Computed values

Crystal; System; Functional; Remark; Result
4-layer WSe2 with AbA BcB AbA BcB stacking; bottom-up stacking notation, uppercase anions; r²SCAN+rVV10; -; "interlayer gap d between layers 1 and 2 from the bottom, measured between facing atomic planes 3.281 Å; interlayer gap d between layers 2 and 3 from the bottom, measured between facing atomic planes 3.276 Å; interlayer gap d between layers 3 and 4 from the bottom, measured between facing atomic planes 3.281 Å"
a 5-layer stack of MoS2 in AbA CaC BcB CbC BcB stacking; sites lettered from the bottom, anions in capitals; rev-vdW-DF2; not checked against measurements; "interlayer gap d between layers 1 and 2 from the bottom, measured between facing atomic planes 3.017 Å; interlayer gap d between layers 2 and 3 from the bottom, measured between facing atomic planes 3.017 Å; interlayer gap d between layers 3 and 4 from the bottom, measured between facing atomic planes 3.041 Å; interlayer gap d between layers 4 and 5 from the bottom, measured between facing atomic planes 3.042 Å"
a 5-layer stack of WS2 in AbA BcB CaC BcB CaC stacking; sites lettered from the bottom, anions in capitals; LDA; not checked against measurements; "interlayer gap d between layers 1 and 2 from the bottom, measured between facing atomic planes 2.936 Å; interlayer gap d between layers 2 and 3 from the bottom, measured between facing atomic planes 2.942 Å; interlayer gap d between layers 3 and 4 from the bottom, measured between facing atomic planes 2.944 Å; interlayer gap d between layers 4 and 5 from the bottom, measured between facing atomic planes 2.939 Å"
a 5-layer stack of H-MoTe2 in AbA CaC AbA CaC AbA stacking; sites lettered from the bottom, anions in capitals; LDA; not checked against measurements; "interlayer gap d between layers 1 and 2 from the bottom, measured between facing atomic planes 3.335 Å; interlayer gap d between layers 2 and 3 from the bottom, measured between facing atomic planes 3.343 Å; interlayer gap d between layers 3 and 4 from the bottom, measured between facing atomic planes 3.343 Å; interlayer gap d between layers 4 and 5 from the bottom, measured between facing atomic planes 3.335 Å"
a 5-layer stack of BN in Ab Bc Ab Ca Ab stacking; sites lettered from the bottom, anions in capitals; r²SCAN+rVV10; -; "interlayer gap d between layers 1 and 2 from the bottom, measured between facing atomic planes 3.277 Å; interlayer gap d between layers 2 and 3 from the bottom, measured between facing atomic planes 3.263 Å; interlayer gap d between layers 3 and 4 from the bottom, measured between facing atomic planes 3.262 Å; interlayer gap d between layers 4 and 5 from the bottom, measured between facing atomic planes 3.275 Å"